Computed values

Task: estimate the vdW-DF3-opt1 result for Ti6InGaN2 in Fm-3m (remark: doubtful: the cell and its end members may not have kept one structure).
Answer: energy of mixing from Ti3InN and Ti3GaN in the Pm-3m structure 7.636 meV/atom